Calculated properties

compound & symmetry & case & method & remark & result \\
\hline
reaction [CH3][N]1[SiH]2[N]([CH3])[C]12[CH3]* → cyclo[C(CH3)(NCH3)N(CH3)SiH]* on Ir(111) & - & - & optB88-vdW//rev-vdW-DF2 & the same calculation in rev-vdW-DF2 missed its lab check; it probably has a faster way to split; further bonds break past the saddle; the top lies below the separated reactants or products & energy of the transition state relative to the gas-phase reactant -3.51 eV \\
La-doped polar orthorhombic Hf₀.₅Zr₀.₅O₂ (Pca2₁) with La on 6.25% of cation sites and charge-compensating vacancies on 1.56% of O sites & - & (001) film, -2% biaxial strain, Hf₁₅Zr₁₅La₂O₆₃ SQS cell, homogeneous polarization switching via the tetragonal phase & r2SCAN+rVV10 & the tetragonal structure is distorted & volume per cation site (at the transition state) 33.36 Å³; calculated band gap (at the transition state) 4.4 eV \\
SiHCl₂ on a tetragonal MoSi₂(110) surface terminated by both Mo and Si atoms & - & - & rev-vdW-DF2 & - & net Bader charge on the adsorbate -0.60 e; work function change on adsorption (one adsorbate per 1.25 nm²) 0.27 eV; highest harmonic wavenumber of the adsorbate 2077 cm-1 \\
RhCl(PF₃)₂ adsorbed on RhSi(011) (MnP type, b < a < c setting) with Si termination & - & - & optB88-vdW//rev-vdW-DF2 & the same calculation in rev-vdW-DF2 missed its lab check & adsorption energy (negative if bound) -3.88 eV; formation energy (against Rh(s), HCl(g), HF(g), PH3(g) and H2(g)) -6.90 eV \\
OsAl (CsCl type) (1 1 1) APB, Os-rich, displacement vector 1/2[1 1̄ 1] & - & - & r2SCAN & - & excess volume per area (against the perfect crystal with as many atoms) 0.19 Å; shortest Al-Al distance 2.87 Å; shortest Al-Os distance 2.55 Å; shortest Os-Os distance 2.63 Å \\
vitreous HfO₂ & - & reaction Hf-O + H2O → Hf-OH + H-O of one molecule with one Hf-O bond, single site chosen for a low-energy TS and product: bond length 1.92 Å, Hf under attack bound to 7 O, departing O bound to 2 Hf with a bond angle of 113° & r2SCAN on r2SCAN+rVV10 geometries & barely checked against measurements; a learned potential made the glass; other bonds change too; probably about 0.2 eV too low, to judge by coupled cluster on molecules; the search is unsure in glasses with a metal; the attacked bond doesn't fully break & transition-state energy (relative to the free gas and the empty glass) -0.82 eV; activation barrier (from the molecule's lowest state beside the bond) 0.21 eV \\
[MoO(NH₃)(OH)₃(H₂O)](aq) & - & spin-1/2, in a distorted octahedral environment & B3LYP-D4/C-PCM with no outer waters & - & O-H bond length of the most positive H 0.970 Å; zero-point energy 275.0 kJ/mol; coordination number of Mo 6 \\
diamond cubic Si & Fd3̄m & Au-B pair (AuSi–BSi), charge 0, spin 1, about C1 symmetry, nucleus: Si with 3 Si at 2.34 to 2.38 Å and 1 Au at 2.48 Å, 4.06 Å from the atom with the most spin & DD-PBE0 on HSE06 geometries & the ground state is unsure & net spin on the atom (in its Voronoi cell) 0.188 electrons \\
gas-phase reaction BH2(OiPr) → BH(OiPr) + H & - & - & a collision-limit estimate on ωB97M-V//PBE0-D3(BJ) & not checked against measurements & log10 of an upper bound on the high-pressure rate constant in s⁻¹ (200 °C) -31.6; log10 of an upper bound on the high-pressure rate constant in s⁻¹ (300 °C) -23.1; log10 of an upper bound on the high-pressure rate constant in s⁻¹ (400 °C) -17.1 \\
bare Mo(110) versus amorphous Ta2O5 with 4.7 OH per nm² & - & initial uptake of MoCl5 after the inhibitor butylphosphonic acid (100 Pa; a layer with a one-molecule gap in each cell wherever it stays), precursor at 10 Pa & transition-state theory on rev-vdW-DF2//r2SCAN+rVV10 (no better than guessing on published processes) & this method missed its lab check on sticking probabilities; first steps on ideal surfaces, not a film's selectivity; one patch of a glass that a learned potential made; the limits are for a further step that takes 1 s or no time; the slab has a lower form; this approach missed its lab check on selectivity; uptake on Ta2O5 is rough & lower limit of log10 of the uptake rate on Mo(110) over that on Ta2O5 (250 °C) -4.1; upper limit of log10 of the uptake rate on Mo(110) over that on Ta2O5 (250 °C) 1.1 \\
Ge(111):H & - & reaction SiCl4(g) + H* → SiCl3* + HCl(g) (exchange with a surface group; the two bonds swap partners) at a surface Ge atom, A = 1.25 nm² per surface cell & transition-state theory on HSE06-D3(BJ)//r2SCAN+rVV10 with a ωB97M-V cluster correction & not checked against measurements & log10 of the rate of crossing the barrier in s⁻¹ (from the gas at 1 Torr, per free site, 300 °C) -17.0; log10 of the rate of crossing the barrier in s⁻¹ (from the gas at 1 Torr, per free site, 400 °C) -14.1; log10 of the rate of crossing the barrier in s⁻¹ (from the gas at 1 Torr, per free site, 500 °C) -11.9; log10 of the rate constant of crossing the barrier in s⁻¹ (from the adsorbed state, 300 °C) -8.9; log10 of the rate constant of crossing the barrier in s⁻¹ (from the adsorbed state, 400 °C) -5.6; log10 of the rate constant of crossing the barrier in s⁻¹ (from the adsorbed state, 500 °C) -3.2 \\
adsorbate-free Co(0001) & - & O atom (in C5O5W; bonded to C; one of 3 alike) of reacted W(CO)6 (split into C5O5W (on Co) and CO (on Co)), adsorbed at a surface density of 1.19 × 10¹⁴ per cm² & PBEsol ΔSCF on r2SCAN+rVV10 geometries & its lab check passed, but had no case like this; other products may be lower & core-level O 1s binding energy (from the Fermi level, calibrated to one measured line) 532.13 eV \\
unsupported (100) nanosheet of 8 cation layers taken from the Pbcn polymorph of TiO₂ (isostructural with α-PbO₂) & - & orientation given in the axes of a 4.5 × 5.5 × 4.9 Å cell, both faces clean & r2SCAN+rVV10 & not checked against measurements; the k-mesh can miss a band edge & ionisation energy (mean of both faces) 8.14 eV; electron affinity (mean of both faces) 5.11 eV; calculated band gap (counting any surface states) 3.0 eV \\
substitutional F at the O site in amorphous InGaZnO₄ & - & O position with an original first shell of Ga at 1.82 Å, Zn at 2.01 Å and In at 2.11 Å, EC − EF = 0, w.r.t. ½F₂ and ½O₂ & HSE06 (relaxed in HSE06) & a learned potential made the glass; not checked against measurements; one site in one model; the ion has left its site, so it's more like an interstitial near a neutral vacancy & formation energy (charge -1) 0.07 eV \\
gas-phase reaction WEtF5 → WF5 + Et & - & - & CCSD(T)//PBE0-D3(BJ) & - & bond dissociation enthalpy at 298 K 194.8 kJ/mol \\
N occupying the oxygen site in amorphous 2:1:3 In-Ga-Zn oxide & - & on a threefold-coordinated O site with Zn (1.88, 1.92 Å) and In (2.04 Å) neighbors in the pristine host & DD-PBE0 & a learned potential made the glass; not checked against measurements, and a related check on crystals missed; one site in one model & reaction energy of filling the O vacancy (negative if favourable) (from ½N2, charge 0 when empty and -1 when filled, Fermi level at the conduction band minimum) 0.91 eV; reaction energy of filling the O vacancy (negative if favourable) (from ½N2, charge +2 when empty and -1 when filled, Fermi level at the conduction band minimum) 0.00 eV \\